Calculated properties

HSE06 hybrid DFT gives an Ag atom occupying a Pt lattice site (4-fold site) in intermetallic Sr<sub>2</sub>IrPt<sub>3</sub>Al<sub>4</sub> (C222, no. 21) (1 in 9) an electronic density of states near the Fermi level (within about 0.4 eV) of 0.393 states/eV per atom. r2SCAN meta-GGA gives an Ag atom occupying a Ti lattice site in NiAs-type titanium monoselenide (1 in 18) an electronic density of states near the Fermi level (within about 0.4 eV) of 0.736 states/eV per atom. DFT (PBEsol) predicts that intermetallic Y<sub>2</sub>AgZn<sub>4</sub>Al<sub>3</sub> (P-4m2, no. 115) (remark: doubtful) has an electronic density of states near the Fermi level (within about 0.4 eV) of 0.390 states/eV per atom. vdW-DF3-opt2 predicts that ordered ScTe<sub>0.5</sub>Se<sub>0.5</sub> (R3m, no. 160) has an electronic density of states near the Fermi level (within about 0.4 eV) of 0.498 states/eV per atom. v2-sregTM gives a neutral La interstitial in LaRuCoB2 (I-4m2) (25-atom cell) an electronic density of states near the Fermi level (within about 0.4 eV) of 0.458 states/eV per atom. HSE06 hybrid DFT gives intermetallic HfAu<sub>4</sub>Hg (C2/m, no. 12) an electronic density of states near the Fermi level (within about 0.4 eV) of 0.275 states/eV per atom. LDA (VWN) predicts that a neutral Ti-on-Bi antisite in Ti4GeC2Bi (P-6m2) (32-atom cell) has an electronic density of states near the Fermi level (within about 0.4 eV) of 0.636 states/eV per atom. r2SCAN meta-GGA predicts that the copper bismuth phosphide Cu<sub>4</sub>BiP<sub>10</sub> (R3m, no. 160) has an electronic density of states near the Fermi level (within about 0.4 eV) of 0.150 states/eV per atom. r2SCAN+rVV10 predicts that a W atom occupying a Ti lattice site (next to 4 Ru and 4 Ti) in intermetallic Ti<sub>3</sub>Ru (Fm-3m, no. 225) (1 in 24) has an electronic density of states near the Fermi level (within about 0.4 eV) of 0.860 states/eV per atom, a spin polarization P close to the Fermi level of -9.89 %, a total spin magnetic moment of the cell of 21.75 μB and a largest atomic spin magnetic moment of 1.367 μB. rVV10 gives In2TeSe (R-3m) an electronic density of states near the Fermi level (within about 0.4 eV) of 0.486 states/eV per atom. DFT-LDA predicts that a neutral O interstitial defect in Al<sub>4</sub>Ga<sub>4</sub>N<sub>7</sub>As (Cm, no. 8) (32-atom cell) has an electronic density of states near the Fermi level (within about 0.4 eV) of 0.006 states/eV per atom. r2SCAN+rVV10 gives the neutral Pt vacancy (next to 4 Ni, 6 Pt and 2 Si) in platinum nickel silicide Pt<sub>5</sub>Ni<sub>2</sub>Si (Pbam, no. 55) (32-atom cell) an electronic density of states near the Fermi level (within about 0.4 eV) of 0.701 states/eV per atom, a spin polarization P close to the Fermi level of -44.82 %, a total spin magnetic moment of the cell of 10.69 μB and a largest atomic spin magnetic moment of 1.104 μB. r2SCAN meta-GGA gives intermetallic La<sub>6</sub>RhZn<sub>2</sub> (P-62m, no. 189) an electronic density of states near the Fermi level (within about 0.4 eV) of 1.199 states/eV per atom. DFT (PBEsol) gives intermetallic LaSc<sub>2</sub>Ga<sub>2</sub> (I4/mmm, no. 139) an electronic density of states near the Fermi level (within about 0.4 eV) of 1.033 states/eV per atom. r2SCAN meta-GGA gives a Pb atom occupying an In lattice site (5-fold site) in intermetallic BaIrPdIn<sub>2</sub> (Cmme, no. 67) (1 in 12) an electronic density of states near the Fermi level (within about 0.4 eV) of 0.533 states/eV per atom. SCAN+rVV10 gives a Ta atom occupying a Ca lattice site in intermetallic Ca<sub>2</sub>Zn<sub>7</sub>Al (P-4m2, no. 115) (1 in 8) an electronic density of states near the Fermi level (within about 0.4 eV) of 0.397 states/eV per atom.